Task: estimate the GGA-PBEsol result for WAg7 (I4/mmm).
Answer: density ρ 11.83 g/cm3, average nearest-neighbor distance 2.805 Å, a 4.182 Å, unit cell dimension c 15.08 Å and mean distance d_avg of the 12 nearest atoms from the Ag site 2.864 Å

Q: What does HSE give for orthorhombic CaPb₂Hf₃O₉ (Cmmm, orthorhombic)?
A: The density ρ is 9.121 g/cm3, the average nearest-neighbor distance is 2.180 Å, the a is 5.804 Å, the b-axis length is 17.39 Å, the unit cell dimension c is 4.091 Å and the mean distance d_avg of the 12 nearest atoms from the Ca site is 2.854 Å.